formula, symmetry, functional, result
HfU3Tl2O12, #166, r²SCAN, "m*_DOS (electrons) 8.1 m0; effective density of states at the conduction band edge at room temperature 5.8e+20 cm⁻³; energy distance from the lowest conduction band to the next 0.03 eV; hole effective mass mp* 3.4 m0; m*_DOS,h 9.5 m0; effective density of states for holes at room temperature 7.4e+20 cm⁻³"
ScFeBa2O5, #36, r2SCAN+U, "m*_DOS (electrons) 10 m0; effective density of states at the conduction band edge at room temperature 8.1e+20 cm⁻³; energy separation to the next conduction band of the same spin 0.00 eV; hole effective mass mp* 19 m0; m*_DOS,h 18 m0; effective density of states for holes at room temperature 1.9e+21 cm⁻³"
Cu2KH3Se2O10, #12, r²SCAN, "m*_DOS (electrons) 6.5 m0; effective density of states at the conduction band edge at room temperature 4.2e+20 cm⁻³; energy separation to the next conduction band of the same spin 0.21 eV; energy offset to the CBM of the other spin channel 1.82 eV; hole effective mass mp* 4.2 m0; m*_DOS,h 4.1 m0"
CaSb3F15, P212121, r²SCAN, "m*_DOS (electrons) 4.5 m0; effective density of states at the conduction band edge at room temperature 2.4e+20 cm⁻³; energy distance from the lowest conduction band to the next 0.00 eV; hole effective mass mp* 10 m0; m*_DOS,h 8.4 m0; effective density of states for holes at room temperature 6.1e+20 cm⁻³"